Simulation summary

[DFT-r2SCAN] Pb₃Sn₂GeP₆ [P31m] (remark: doubtful: it includes the strain energy of another functional's geometry): mixing enthalpy with respect to P3m1 PbSnP₂ and P3m1 PbGeP₂ = -3.975 meV atom⁻¹
[PBE+D3] indium gallium aluminum phosphide (InGa₂Al₃P₆) [Cm], neutral P vacancy defect (site 1 of 6), 36-atom host supercell, chemical potentials taken from the elemental phases (remark: doubtful: it includes the strain energy of another functional's geometry): formation energy = 2.5 eV
[DFT-PBEsol] IGZO [R3m], (112̄0) surface, t_film = 4.9 Å: ionization potential = 5.8 eV
[DFT-r2SCAN] silver lead oxide (Ag₅Pb₂O₆) [P3̄1m]: DOS near EF (about ±0.4 eV) = 0.101 states/eV per atom
[DFT-PBE] Pb5S4Te [C2/m]: atomic volume = 29 Å³ per atom
[PET-OMat-S (machine-learned potential)] indium scandium sulfide (InScS₃) [P6₃/mmc], (101̄0) surface, t_film = 10.8 Å: surface energy per unit area = 0.4 J m⁻²
[r2SCAN+D3(BJ)] Ag₂ClBr [R3̄m], (0001) biaxial strain ε = -1.5% (a {111} plane of the underlying cubic structure): calculated largest spacing between adjacent energy levels near the Fermi level = 1.304 eV, calculated E_gap (HOMO-LUMO) = 1.304 eV
[PBE0@PBE] SnSSe [P3m1], 2D sheet, N = 2 layers: electron affinity χ = 5.0 eV
[DFT-PBEsol] rubidium potassium titanium chloride (RbKTiCl₆) [F4̄3m], substitutional vanadium on the Ti site, substituted fraction x = 1/4: net spin magnetic moment per cell = 1 Bohr magnetons, largest atomic spin magnetic moment = 0.970 Bohr magnetons
[DFT-PBE] Cd₆S₅Se [P3m1], substitutional As on the Se site, substituted fraction x = 1/4 (remark: doubtful: the moment doesn't fit the electron count, so bands are partly filled on this k-mesh): calculated largest spacing between adjacent energy levels near the Fermi level = 0.323 eV, calculated E_gap (HOMO-LUMO) = 0.000 eV
[optB88-vdW] Pb₂SnGeCl₈ [P2/m] (remark: doubtful): hole effective mass (harmonic mean over directions) = 1.472 mₑ
[DFT-r2SCAN] monoclinic CoGe [C2/m]: E_f = -0.1 eV per atom
[DFT-PBEsol] sodium iron arsenide [P4/nmm], (100) surface, t_film = 7.7 Å (remark: doubtful): surface energy per unit area = 1.2 J m⁻²
[DFT-PBEsol] ZrN [P63/mmc], (10-10) surface, 8.2 Å film: surface energy per unit area = 1.7 J m⁻²
[DFT-PBEsol] Ni₇PtGeSi₃ [Pm]: DOS near EF (about ±0.4 eV) = 0.403 states/eV per atom
[DFT-PBEsol] niobium digermanide [I4/mmm], (001) surface, t_film = 4.2 Å: average distance from each atom to its closest neighbor = 2.612 Å, slab thickness between the outermost nuclei = 2.569 Å, shortest interatomic distance d_min = 2.569 Å